Calculations on MgCdSn$_{2}$O$_{6}$ in R3, #146 with GW (G0W0 from PBE) yield a calculated band gap E$_{g}$ of 3.22 eV. With vdW-DF2, we obtain for half-Heusler yttrium platinum bismuth a calculated band gap E$_{g}$ of 0.00 eV. Calculations on ordered BeTe$_{0.5}$S$_{0.5}$ in P$\bar{4}$m2, #115 with DFT-HSE06 yield a calculated band gap E$_{g}$ of 2.42 eV. As measured, unstrained CuGaSe2 (chalcopyrite, I-42d) has a band gap of 1.68 eV (300 K). With PBEsol+D3(BJ), we obtain for chalcopyrite copper gallium selenide (+1% [001] uniaxial strain) a calculated band gap E$_{g}$ of 0.34 eV.